Calculated properties

At the DD-RSH-CAM level, Br on the Ge site (Br_Ge) in GeSi3 in No. 115 (an ordered alloy) shows a nearest-neighbor Br-Si distance (charge state 0) of 2.54 Å and a bromine displacement from the lattice site in the 0 charge state of 0.47 Å.